V_Si close to the interface between nitrided SiO2 and the polar faces of 4H-SiC, 3.2 Å into the 4H-SiC from interface 1, the Si face, (0001), of 4H-SiC against nitrided SiO2
functional: HISS
remark: one site in one model; a metastable level in HSE06; the defect moves or rebonds away from this site; a broken-symmetry spin state; the same calculation in HSE06 missed its lab check
transition level above valence band of 4H-SiC (0/-1): 2.20 eV

interstitial C near the interface of Al2O3 on 4H-SiC(0001), 2.8 Å into the amorphous Al2O3 from interface 1, the Si face, (0001), of 4H-SiC against Al2O3, bonded to 1 Al + 2 O at charge +2, bonded to 2 Al + 1 H + 1 O at charge -2
functional: HISS
remark: one site in one model; its rebonding leaves an atom further out short of a bond; the defect moves or rebonds away from this site; the same calculation in HSE06 missed its lab check
transition level above valence band of 4H-SiC (0/-1): 2.20 eV